Simulation summary

We ran RPBE on r2SCAN geometries on an Ag atom occupying an Ir lattice site (Ag_Ir) in IrAl (Pm-3m) (remark: not checked against measurements) and found that its solution energy (against bulk Ag and bulk Ir) is 2.20 eV.

When one F atom captured by the N monovacancy in NbN (P-6m2) (F coordination: 6 Nb + 8 N, vacancy E_f included, F ref.: HF with H2 evolved, N ref.: pure element) is calculated with r2SCAN (remark: not checked against measurements), the solution energy (without zero-point energy) is 4.03 eV and the solution energy (with zero-point energy) is 3.98 eV.